DFT results

monoclinic Ba₃Ge₄Si₂ (C2/m) | r2SCAN | compression modulus 44 GPa
tetragonal La₂Sc₂Ge₂N (I4/mmm) | r2SCAN | compression modulus 84 GPa
clinopyroxene CoGeO₃ | r²SCAN+U | compression modulus 136 GPa
orthorhombic Nb₂NiIr₅ (Amm2) | r2SCAN | compression modulus 317 GPa